Calculated properties

Q: What does r2SCAN meta-GGA give for the manganese nickel hydride MnNi4H3 in Cm, #8?
A: The mass density is 7.86 g/cc, the E_hull (compound itself excluded from the hull) is 39 meV atom⁻¹, the E_coh per atom is 3.67 eV atom⁻¹ and the total DOS at the Fermi energy is 0.38 per eV per atom.

Task: estimate the r2SCAN meta-GGA result for GdZnGa intermetallic in P63/mmc, #194.
Answer: magnetic moment per atom 2.47 Bohr magnetons per atom